GGA-PBE predicts that W2CoNiSi8 (space group P2/m, No. 10) has an average nearest-neighbor distance at the 8-coordinate W site of 2.592 angstrom. GGA-PBEsol gives WNbMo2 (space group C2/m, No. 12) an average nearest-neighbor distance at the 8-coordinate W site of 2.743 angstrom. GGA-PBEsol gives NbW3 (space group P2/m) an average nearest-neighbor distance at the 8-coordinate W site of 2.752 angstrom.